Simulation summary

La:ZrO$_{2}$ (polar Pca2_1, 12.5% cation substitution, adjacent cation planes ⊥ a filled in sequence, compensating vacancies on 3.12% of O sites), free of stress, Zr$_{28}$La$_{4}$O$_{62}$ per cell, coherent 180° polarization switching through the tetragonal (t) phase
functional: r²SCAN+rVV10
remark: not checked against measurements; a more distorted form of the stress-free polar phase is lower; the tetragonal structure is distorted; the reversed state isn't stable
barrier to reach the tetragonal phase: 16.3 meV per formula unit

polar orthorhombic (Pca21) ZrO$_{2}$ with Co on 9.38% of the cation sites and compensating vacancies on 4.69% of the O sites, zero stress, one Zr$_{29}$Co$_{3}$O$_{61}$ SQS supercell, coherent switching path through the t-phase
functional: HSE06 on r²SCAN+rVV10 geometries
remark: not checked against measurements; the reversed state isn't stable
barrier to reach the tetragonal phase: 36.8 meV per formula unit